First-principles data

- rubidium gadolinium fluoride Rb₂GdF₆ in P-62m, No. 189: HSE06 calculated bandgap energy 0.00 eV
- Sm₂Mn₃Sb₄S₁₂ in P-1, No. 2: HSE06 (remark: 4f levels left out) calculated bandgap energy 1.70 eV [experiment: Sm2Mn3Sb4S12 (C2/m): optical gap 1.5 eV]
- V9Sb7O32 in P-1: HSE06 calculated bandgap energy 1.41 eV
- K₄AuBr₂Cl in P2/m, No. 10: HSE06 calculated bandgap energy 3.82 eV
- cadmium cobalt oxide Cd₂CoO₄ in P2₁/c, No. 14: HSE06 calculated bandgap energy 1.94 eV
- Cs2NaNdI6 in Fm-3m: HSE06 (remark: 4f levels left out) calculated bandgap energy 4.03 eV
- Na₃LaTi₂Nb₂O₁₂ in C2, No. 5: HSE06 calculated bandgap energy 3.65 eV
- C₁₀H₉CuN₃O₆PV in P-1, No. 2: r2SCAN+rVV10 calculated bandgap energy 1.30 eV
- Cs3SrCr2Br9 in P-3m1: r2SCAN+U+rVV10 calculated bandgap energy 0.00 eV
- BaCd2S3 in Cmc21: r2SCAN+rVV10 calculated bandgap energy 2.09 eV
- 2H-SiC in P6₃mc, No. 186: GW (G0W0 from r2SCAN) calculated bandgap energy 3.51 eV [experiment: band gap 3.3 eV (2H, 298 K, indirect, approximate)]
- PuMgAsN in R-3m, No. 166: HSE06 calculated bandgap energy 0.45 eV
- Bi2Fe2O7 in Fd-3m: HSE06 calculated bandgap energy 0.00 eV
- AuTe2Br in Cm: HSE06 calculated bandgap energy 0.00 eV
- barium manganese sulfide BaMnS₃ in Pnma, No. 62: HSE06 calculated bandgap energy 1.05 eV
- Tl₂Pb(TeO₃)₂ in R-3m, No. 166: HSE06 calculated bandgap energy 3.03 eV
- barium palladium bismuth arsenide Ba₂Pd₄Bi₃As in P-4m2, No. 115: HSE06 calculated bandgap energy 0.00 eV
- PdPt9Ga2 in P4/mmm: r2SCAN calculated bandgap energy 0.00 eV
- CaVP₄O₁₂ in C2/c, No. 15: r2SCAN+U calculated bandgap energy 2.99 eV
- rubidium strontium zirconium selenide Rb₂SrZrSe₄ in P2/m, No. 10: HSE06 calculated bandgap energy 1.59 eV
- C₁₀H₁₂Co₂N₂O₁₀ in P2₁/c, No. 14: HSE06 calculated bandgap energy 3.50 eV
- potassium zinc neptunium oxide K₂ZnNp₃O₁₂ in C2/m, No. 12: r2SCAN calculated bandgap energy 0.66 eV
- cesium lead cadmium chloride Cs₃Pb₂CdCl₉ in P-3m1, No. 164: HSE06 calculated bandgap energy 3.60 eV
- CuSnH2F8 in P-1: HSE06 calculated bandgap energy 5.12 eV